compound & space group & case & theory & remark & highest optical phonon frequency at Γ [1/cm] & experiment \\
\hline
4H-germanium carbide & P6$_{3}$mc & - & MACE-MPA-0 (machine-learned potential) & without LO-TO splitting & 688 & - \\
silicon-XII & - & (0001) in-plane biaxial strain of +2%, no out-of-plane cell relaxation & r²SCAN & without LO-TO splitting & 448 & unstrained Si (Fd-3m): highest zone-centre phonon 520 cm⁻¹ (Raman scattering) \\
trigonal B$_{2}$AlP$_{2}$As & P3m1 & - & GGA-PBE & without LO-TO splitting & 739 & - \\
NbS2 & - & sheet & PET-OMat-S (machine-learned potential) & without LO-TO splitting & 374 & - \\
tetragonal Pb$_{2}$NbSnO$_{6}$ & P4mm & - & MACE-MPA-0 (machine-learned potential) & doubtful: it relaxed to a cell whose proportions differ from the given one's by over 8%; without LO-TO splitting & 839 & - \\
monoclinic GeSi$_{2}$O$_{6}$ & C2 & with the lattice vectors of TiSi$_{2}$O$_{6}$ & GGA-PBEsol & without LO-TO splitting & 1116 & - \\
cubic CsO$_{4}$Cl & - & +1% strain applied along the [110] axis & GGA-PBE & without LO-TO splitting & 1014 & - \\
Al3P2As & P3m1 & - & GFN1-xTB (tight binding) & without LO-TO splitting & 414 & - \\